Formula  Space group  Case  Method  Remark  Result
Au₂CuPd₂Sn intermetallic  R3m  -  PET-MAD-S 1.6 (machine-learned potential)  without LO-TO splitting  highest optical phonon frequency at Γ 201 cm-1
RhCuAl intermetallic  P-3m1  -  HSE  -  V/N 13.0 Å3/atom
Pd4Se  P-421c  -1% biaxial strain in the (001) plane  PET-OMat-S (machine-learned potential)  without LO-TO splitting  highest optical phonon frequency at Γ 218 cm-1
CuAl₄Si (copper aluminum silicide)  R-3m  -  HSE03  -  theoretical band gap 0.00 eV